Calculated properties

## Al-for-Ti substitution in amorphous Ti₄₇N₃₃O₂₀, averaged over the different sites
r2SCAN results
remark: not checked against measurements; a learned potential made the glass; sites were chosen for an easy hop of the host's atom
binding energy to a neighboring Ti vacancy (positive = attractive): 0.31 eV